First-principles data

r²SCAN gives Ca2NiCoN2 in P42/mnm, no. 136 an average volume per atom of 14.7 Å3/atom.
r²SCAN gives Hf2Zr3TiN6 in C2/m an average volume per atom of 11.5 Å3/atom.
r²SCAN gives MnPd4Sb in C2/m an average volume per atom of 15.8 Å3/atom.
r²SCAN predicts that Hf4CO in I41md, no. 109 has an average volume per atom of 15.8 Å3/atom.
r²SCAN+rVV10 gives Cs3Pb2Br9 in P-3m1, no. 164 an average volume per atom of 36.6 Å3/atom.
r²SCAN gives BaPtAl4Ge2 in R-3m, no. 166 an average volume per atom of 21.8 Å3/atom.
r²SCAN gives Mg6RhZn in I4/mmm, no. 139 an average volume per atom of 18.8 Å3/atom.
r²SCAN gives Sm2Co17H3 in R-3m, no. 166 an average volume per atom of 11.1 Å3/atom.